DFT results

We ran BEEF-vdW on In substituting for Ge in Hf2PdGe2 (space group P4/mbm) (1 in 12) (remark: doubtful: it includes the strain energy of another functional's geometry) and found that its substitution energy E_sub is 1.61 eV. When the (001) face of monoclinic NaSO2 (space group P2/c) (5.8 Å film) is calculated with DFT (PBEsol), the mean nearest-neighbour (NN) spacing is 1.708 Å, the z_max − z_min of the slab's atomic positions is 3.611 Å and the smallest interatomic separation is 1.522 Å. When monoclinic La5Ir2Zn5 (space group C2/m) is calculated with DFT (r2SCAN), the formation energy is -0.48 eV/atom. When a neutral In interstitial in In6GaAs6Sb (space group P1) (28-atom cell, from the pure elements) is calculated with N12 (remark: doubtful), the defect formation energy is 2.01 eV. When a neutral germanium-on-aluminum antisite in trigonal Y3NiAl3Ge2 (space group P31m) (27-atom cell) is calculated with DFT (PBEsol), the mean density of states in a window of roughly ±0.4 eV centred on E_F is 0.437 states/eV per atom. When the neutral tin self-interstitial in trigonal Ti6GaSn2 (space group P31m) (27-atom cell) is calculated with SCAN+rVV10, the mean density of states in a window of roughly ±0.4 eV centred on E_F is 0.874 states/eV per atom. We ran HSE06+D3 on monoclinic Bi5SbSe2Te7 (space group Cm) and found that its cell length a is 22.35 Å, its b is 4.297 Å, its lattice parameter c is 11.41 Å, its ρ is 7.469 g/cc, its mean nearest-neighbour (NN) spacing is 3.027 Å and its lattice angle β of the conventional cell is 115.9 deg. We ran DFT (r2SCAN) on the (110) face of cubic Ti2MoPd (space group Fm-3m) (4.4 Å film) and found that its surface energy per unit area is 2.18 J/m2.